{"formula": "silicon at the Σ13 (320) symmetric tilt boundary about the [001] axis in fcc copper", "case": "substitutional (Cu replaced), solute loading 1.45 atoms per nm²", "xc": "r2SCAN + Landauer transport", "remark": "this method missed its lab check on pure metals' clean boundaries; may not be converged", "added area-specific resistance vs. the undoped boundary [fΩ m²]": 0.072, "areal resistance [fΩ m²]": 0.189, "mean reflection coefficient for electrons [%]": 18.1, "conductance per area from the Landauer formula [×10¹⁵ S/m²]": 0.9551}
{"formula": "RuAl (CsCl structure) Σ3 (112)[1-10] STGB containing Mn substituted for Ru", "case": "areal solute density 4.59 atoms/nm²", "xc": "LDA + Landauer transport", "remark": "the same calculation in r2SCAN missed its lab check on pure metals' clean boundaries; the solute changed the boundary's structure; what a magnetic solute adds depends strongly on the functional; may not be converged", "added area-specific resistance vs. the undoped boundary [fΩ m²]": 0.786, "areal resistance [fΩ m²]": 1.40, "mean reflection coefficient for electrons [%]": 65.8, "conductance per area from the Landauer formula [×10¹⁵ S/m²]": 0.4682}
{"formula": "C in bcc Mo (at the Σ7 (321)[-111] STGB)", "case": "interstitially segregated, 5.38 solute atoms per square nanometre", "xc": "PBEsol + Landauer transport", "remark": "the same calculation in r2SCAN missed its lab check on pure metals' clean boundaries; the solute changed the boundary's structure; may not be converged", "added area-specific resistance vs. the undoped boundary [fΩ m²]": 0.129, "areal resistance [fΩ m²]": 0.867, "mean reflection coefficient for electrons [%]": 51.6, "conductance per area from the Landauer formula [×10¹⁵ S/m²]": 0.5954}
{"formula": "O at the symmetric (11-24)[1-100] tilt GB in Ru (hcp)", "case": "interstitially segregated, 1.55 solute atoms per square nanometre", "xc": "r2SCAN + Landauer transport", "remark": "this method missed its lab check on pure metals' clean boundaries; may not be converged", "added area-specific resistance vs. the undoped boundary [fΩ m²]": -0.080, "areal resistance [fΩ m²]": 0.662, "mean reflection coefficient for electrons [%]": 53.9, "conductance per area from the Landauer formula [×10¹⁵ S/m²]": 0.8137}
{"formula": "Mo at the Σ5 (210)[001] symmetric tilt grain boundary in fcc Rh", "case": "substituting for Rh, 1.24 solute atoms per nm²", "xc": "r2SCAN + Landauer transport", "remark": "this method missed its lab check on pure metals' clean boundaries; may not be converged", "added area-specific resistance vs. the undoped boundary [fΩ m²]": 0.049, "areal resistance [fΩ m²]": 0.358, "mean reflection coefficient for electrons [%]": 45.8, "conductance per area from the Landauer formula [×10¹⁵ S/m²]": 1.278}
{"formula": "Mo at the Σ5 (210)[001] symmetric tilt grain boundary in fcc Ir", "case": "substitutional (Ir replaced), solute loading 1.21 atoms per nm²", "xc": "PBEsol + Landauer transport", "remark": "the same calculation in r2SCAN missed its lab check on pure metals' clean boundaries; may not be converged", "added area-specific resistance vs. the undoped boundary [fΩ m²]": 0.067, "areal resistance [fΩ m²]": 0.514, "mean reflection coefficient for electrons [%]": 51.5, "conductance per area from the Landauer formula [×10¹⁵ S/m²]": 1.002}